Calculated properties

* bare Mo(110), reaction tBuCOOH → C5H9O* + O* + H* (in which further bonds part too; tBuCOOH = pivalic acid), 1.12 nm² cell: optB88-vdW//r2SCAN+rVV10 (remark: not checked against measurements; other bonds change too) reaction energy (from the separated reactants to the adsorbed products) -4.30 eV
* nitrogen-doped SiGe (F-43m) with a dopant concentration of 2.2×10²⁰ atoms/cm³ (0.926% of the silicon replaced), chemically ordered alloy, periodic neutral impurities, r2SCAN lattice of the undoped host, spin-orbit coupling neglected: r²SCAN (remark: not checked against measurements) theoretical mean energy of the majority-spin impurity band in the gap (above the valence band edge) 0.39 eV, theoretical bottom of the majority-spin impurity band in the gap (above the valence band edge) 0.21 eV, theoretical top of the majority-spin impurity band in the gap (above the valence band edge) 0.44 eV, filling of the majority-spin impurity band in the gap 76 %, share on N of the majority-spin impurity band in the gap 12 %, share on N's neighbors of the majority-spin impurity band in the gap 34 %
* surface reaction ScCl₃* + H* ⟶ ScCl₂* + HCl* on the Al/Sc-terminated Al₃Sc(111) slab: optB88-vdW//rev-vdW-DF2 (remark: this method puts whole depositions too far uphill) reaction energy (each species adsorbed separately) 2.55 eV
* amorphous Ga-Zn mixed oxide with a molar Ga-to-Zn ratio of 5:1, Ga atom (bonded to 4 O; 3.81 Å from the defect) at interstitial H (charge -1; as a hydroxyl; nearest metals Ga at 2.3 Å, Zn at 2.8 Å, Ga at 3.0 Å, Ga at 3.1 Å and Ga at 3.1 Å): LAK on r2SCAN geometries (remark: such values missed their lab check; a learned potential made the glass; metals trap two of the electrons, and in HSE06 such forms are almost never as stable as charge +1) quadrupole coupling C_Q of ⁷¹Ga 12.2 MHz
* dissociation of SiClN(C(CH₃)(NCH₃))(CH₃)* into Me-amd* and SiCl* on the Si-terminated (011) surface of MnP-type RhSi (axes b < a < c), Me-amd: N,N'-dimethylacetamidinate: harmonic transition-state theory on rev-vdW-DF2 (remark: this method missed its lab check on barriers) log10 of the forward rate constant in s⁻¹ (200 °C) 6.3, log10 of the forward rate constant in s⁻¹ (300 °C) 7.5, log10 of the forward rate constant in s⁻¹ (400 °C) 8.3
* elementary step SiHCl₂* → SiHCl* + Cl* at the Co/Si-terminated (100) surface of CoSi: r2SCAN+rVV10//rev-vdW-DF2 (remark: not checked against measurements; the slab's lower magnetic state isn't used) reaction energy (each species adsorbed separately) 0.16 eV
* gadolinium and fluorine co-doped monoclinic Hf₀.₅Zr₀.₅O₂ (P21/c) with cation-site and anion-site dopant fractions of 6.25% and 3.12% respectively, σ = 0, single SQS configuration, Hf₁₅Zr₁₅Gd₂O₆₂F₂: r2SCAN+rVV10 mean Born effective charge of Gd 4.02 e, mean Born effective charge of Hf 5.16 e, mean Born effective charge of Zr 5.22 e, mean Born effective charge of O -2.59 e, mean Born effective charge of F -1.54 e
* N(CH₃)₂(ads) → CH₃NCH₂(ads) + H(ads) on TiSi(210) (Si termination, b < c < a setting): harmonic transition-state theory on rev-vdW-DF2 (remark: this method missed its lab check on barriers) log10 of the forward rate constant in s⁻¹ (200 °C) 4.1, log10 of the forward rate constant in s⁻¹ (300 °C) 5.6, log10 of the forward rate constant in s⁻¹ (400 °C) 6.7, log10 of the backward rate constant in s⁻¹ (300 °C, per site at unit coverages) 5.7
* gas-phase reaction Mg(Me-amd)2 + H2O → Mg(OH)(Me-amd) + HMe-amd, Me-amd: N,N'-dimethylacetamidinato: ωB97M-V//PBE0-D3(BJ) (remark: not checked against measurements) reaction enthalpy at 298 K 47.3 kJ/mol, Gibbs energy of reaction at 298 K and 1 bar 34 kJ/mol, Gibbs energy of reaction at 500 K and 1 bar 22 kJ/mol, Gibbs energy of reaction at 700 K and 1 bar 10 kJ/mol
* reaction Ta(HN(CH3)2)(N(CH3)2)(NH)* → Ta(N(CH3)2)(NH)* + HN(CH3)2* on N-terminated ε-TaN(10-11): harmonic transition-state theory on RPBE//rev-vdW-DF2 log10 of the forward rate constant in s⁻¹ (200 °C) 8.2, log10 of the forward rate constant in s⁻¹ (300 °C) 9.4, log10 of the forward rate constant in s⁻¹ (400 °C) 10.3, log10 of the backward rate constant in s⁻¹ (300 °C, per site at unit coverages) 5.6
* TiO₂ in the rutile structure with Hf occupying 2 of the Ti sites in 8 formula units, single SQS, zero stress, space group P1, ideal rutile axes with a ≤ b: DFT-LDA (remark: the same calculation in r2SCAN+rVV10 missed its lab check; the cell is polar, so this may be a frozen ferroelectric's response; undoped rutile TiO2 comes out much too soft) soft-mode frequency along a 56 cm-1, soft-mode frequency along b 42 cm-1, soft-mode frequency along c 188 cm-1, soft-mode share of the ionic permittivity along a 0.29, soft-mode share of the ionic permittivity along b 0.17, soft-mode share of the ionic permittivity along c 0.68
* low-density a-InGaZnO₄ (ρ = 4.75 g/cm³), O atom (bonded to 1 In, 1 Ga and 1 Zn at 1.85 to 2.06 Å), pristine structure from quench run 2: r²SCAN (remark: such values missed their lab check; a learned potential made the glass) quadrupole coupling C_Q of ¹⁷O 4.37 MHz, field-gradient asymmetry η 0.65
* a free-standing (001) film of 7 cation layers cut from rutile (P42/mnm) TiO2, bare: r2SCAN+rVV10 (remark: not checked against measurements) mean bond length of O bound to 2 cations (at the surface) 1.87 Å, mean Bader charge of O bound to 2 cations (at the surface) -1.14 e
* amorphous InGaZnO_x (In/Ga/Zn molar ratio 2/1/2), O atom (of a hydroxyl; neighbours In at 2.08 Å (which has 4 O), In at 2.15 Å (6 O); H at 0.985 Å; 0.98 Å from the defect) at interstitial H (charge +1; as a hydroxyl; nearest metals Ga at 2.4 Å, In at 2.4 Å, In at 2.7 Å, Zn at 2.8 Å and Zn at 3.0 Å): LAK ΔSCF on r2SCAN geometries (remark: a learned potential made the glass; without the cell's charged background, about 0.2 eV higher per unit of positive charge) core-level O 1s binding-energy shift (relative to its element's mean in the defect-free film) 1.23 eV
* pristine W(110), reaction HfCl4 → HfCl3* + Cl* at a full inhibitor layer of trimethoxy(propyl)silane (bound by Si(nPr)(OMe)3 → SiC5H13O2* + CH2O* + ½ H2; 2.0 per nm²), less one molecule per cell,, in-plane cell area 1.48 nm²: r2SCAN+rVV10 (remark: the reference layer relaxed to a lower form) Bader charge of the reacting W atom at the transition state 0.19 e, Bader charge of the reacting Hf atom at the transition state 2.02 e, Bader charge of the reacting Cl atom at the transition state -0.65 e
* the gas-phase reaction ZnH(OiPr) → Zn(OiPr) + H: ωB97M-V//PBE0-D3(BJ) bond dissociation enthalpy at 298 K 342.6 kJ/mol, Gibbs energy of reaction at 298 K and 1 bar 309 kJ/mol, Gibbs energy of reaction at 500 K and 1 bar 285 kJ/mol, Gibbs energy of reaction at 700 K and 1 bar 261 kJ/mol
* surface reaction CO(a) → C(a) + O(a) on the Ru(101̄1) facet: harmonic transition-state theory on optB88-vdW//rev-vdW-DF2 (remark: the same calculation in rev-vdW-DF2 missed its lab check on barriers) log10 of the forward rate constant in s⁻¹ (200 °C) -4.1, log10 of the forward rate constant in s⁻¹ (300 °C) -1.3, log10 of the forward rate constant in s⁻¹ (400 °C) 0.8, log10 of the backward rate constant in s⁻¹ (300 °C, per site at unit coverages) -6.6, log10 of the reaction probability per collision from the gas (300 °C) -0.1
* Ag + Pt system (two neutral atoms in free space), pair potential normalized to the Coulomb repulsion of the bare nuclei, lowest electronic state obtained: scalar-relativistic r2SCAN (remark: not checked against measurements; lacks spin-orbit coupling, which matters here) screening function (1.8 Å apart) 0.000191, screening function (2 Å apart) 1.75e-05, screening function (2.2 Å apart) -6.3e-05, screening function (2.4 Å apart) -0.000100
* germanium, point defect Sr_Ge: r²SCAN unpaired electrons (charge 0) 0.0, unpaired electrons (charge -1) 1, unpaired electrons (charge -2) 0.0, local moment on the Sr atom (charge -1, in its PAW sphere) 0.04 μB
* diamond cubic Si (Fd-3m), Ge on Si's site next to interstitial Si, charge +1, spin 1/2, about Cs symmetry, nucleus: Si with 4 Si at 2.35 to 2.37 Å, 4.47 Å from the atom with the most spin: HSE (remark: this charge is never the stable one; the isotropic part lacks core polarization) principal ²⁹Si hyperfine value (smallest in size) -57.4 MHz, principal ²⁹Si hyperfine value (middle in size) -57.5 MHz, principal ²⁹Si hyperfine value (largest in size) -64.3 MHz
* the gas-phase dissociative ionization e⁻ + TeMe → Te + CH3⁺ + 2 e⁻: B2GP-PLYP-D3(BJ)//ωB97X-D3(BJ) (remark: not checked against measurements) thermochemical threshold energy at 0 K 11.96 eV
* the reaction MoO2I* → MoO2* + I* on Si-terminated hexagonal MoSi2(10-11): rev-vdW-DF2 (remark: the barrier may be too low, as DFT didn't follow the whole path) Mo-I distance in the transition state (breaking bond) 3.31 Å, magnitude of the transition state's imaginary frequency (rigid slab) 34 cm-1, net Bader charge on the adsorbate in the transition state -2.21 e, zero-point correction to the forward barrier -0.01 eV
* gaseous MoH(CO)4⁻, singlet, anion of: tetracarbonylhydridomolybdenum: ωB97X-D3(BJ) Mo-H distance 1.859 Å, shortest Mo-C distance (center to ligand) 1.933 Å, longest Mo-C distance (center to ligand) 2.027 Å, smallest C-Mo-C angle 86 degrees, largest C-Mo-C angle 176 degrees, smallest C-Mo-H angle 92 degrees
* dissociation of an isolated SiHFBr₂ molecule into SiHBr₂ and F⁻ upon capture of a free electron: ωB97M-V//ωB97X-D3(BJ) (remark: not checked against measurements) thermochemical threshold energy at 0 K 3.19 eV
* monoclinic ZrO₂ (P21/c) alloyed with Ce at 12.5% of the metal sites, σ = 0, single SQS configuration, Zr₂₈Ce₄O₆₄: r2SCAN+rVV10 (remark: not checked against measurements) Hill bulk modulus 166 GPa, Hill shear modulus 45 GPa
* aqueous cleavage of the In-O bond of In(OH)2(H2O)-OSn(OH)3 (a cluster model of an oxide of In, Ga, Zn or Sn, such as IGZO or ITO) by H2O2 (keeping its O-O bond), 1 M etchant, 3 more waters treated explicitly, bond from the metal to the incoming group forms first: LC-ωPBE-D3(BJ)/SMD//B3LYP-D4 (remark: this method missed its lab check; includes the metal's uptake of water; the metal may hold too few waters; forms with a further bridge, which can be much lower, were left out) Gibbs energy of the reactant complex relative to the separated reactants (25 °C) -59.6 kJ/mol, Gibbs energy of the first transition state relative to the separated reactants (In-O forms, 25 °C) -50.7 kJ/mol, Gibbs energy of the first intermediate relative to the separated reactants (with the bond whole and a new group other than water on the metal, 25 °C) -63.6 kJ/mol, Gibbs energy of the second transition state relative to the separated reactants (2 H transfers, 25 °C) -56.2 kJ/mol, Gibbs energy of the second intermediate relative to the separated reactants (with the bond whole and a new group other than water on the metal, 25 °C) -69.1 kJ/mol, Gibbs energy of the third transition state relative to the separated reactants (In-O breaks, 25 °C) -29.6 kJ/mol
* Cl on O's site in amorphous Ga-Zn oxide (Ga:Zn = 1:2), at an O site originally bonded to Zn at 1.90 Å, Zn at 1.92 Å, Zn at 1.95 Å, Zn at 2.04 Å, Fermi level at the conduction band minimum, against ½Cl2 and ½O2: HSE (remark: a learned potential made the glass; not checked against measurements; one site in one model; includes a lasting rearrangement of the glass) formation energy (charge +1) 1.78 eV
* gas-phase dissociative ionization e⁻ + MoO2Cl(OEt) → MoO2Cl⁺ + OEt + 2 e⁻: CCSD(T)//ωB97X-D3(BJ) (remark: not checked against measurements; some of this molecule's thresholds have a large triples correction; a structure keeps a stray imaginary mode) thermochemical threshold energy at 0 K 13.57 eV
* CCHCHC(C)C(ads) → CCHCHCC(ads) + C(ads) on Ir(211): rev-vdW-DF2 (remark: this method missed its lab check) activation barrier from the adsorbed reactant 1.57 eV
* amorphous In-Zn mixed oxide with a molar In-to-Zn ratio of 5:1, In atom (bonded to 6 O at 2.11 to 2.29 Å), pristine structure from quench run 2: HSE06 on r2SCAN geometries (remark: such values missed their lab check, which had only other elements; a learned potential made the glass) quadrupole coupling C_Q of ¹¹⁵In -151 MHz
* amorphous In-Ga-Zn oxide (In:Ga:Zn = 1:1:4), Ga atom (neighbours O at 1.85, 1.86 and 1.87 Å; nearest metal Zn at 2.90 Å; 1.76 Å from the defect) with the most spin in its sphere at an O vacancy holding one H (charge 0; as H on metal; the missing O was bonded to 1 Ga and 2 Zn; nearest metals Ga at 1.8 Å, Zn at 1.9 Å, Zn at 2.1 Å, Zn at 3.2 Å and Zn at 3.2 Å): HSE06 on r2SCAN geometries (remark: not checked against measurements; a learned potential made the glass; this method's Ga and In couplings were 30 to 70% too small in two measured radicals; the isotropic part lacks core polarization; this form is never the stable one in HSE06) isotropic ⁶⁹Ga hyperfine coupling 1967 MHz, principal ⁶⁹Ga hyperfine value (smallest in size) 1891 MHz, principal ⁶⁹Ga hyperfine value (middle in size) 1894 MHz, principal ⁶⁹Ga hyperfine value (largest in size) 2116 MHz
* Cl on O's site in amorphous Ga-Zn oxide (Ga:Zn = 2:1), at an O site originally bonded to Ga at 1.85 Å, Ga at 2.03 Å, Zn at 2.12 Å, Zn at 2.15 Å, Fermi level at the conduction band minimum, against ½Cl2 and ½O2: HSE06 (relaxed in HSE06) (remark: a learned potential made the glass; not checked against measurements; one site in one model) formation energy (charge +1) 2.02 eV, formation energy (charge -1) 2.74 eV